- monoclinic Cd1 N6 (C2, monoclinic), uniaxial strain ε = +2.4% along [100]: DFT-LDA average volume per atom 12.9 Å^3/atom
- Ti2NiAg (Fm-3m): PET-OMat-S (machine-learned potential) average volume per atom 15.6 Å^3/atom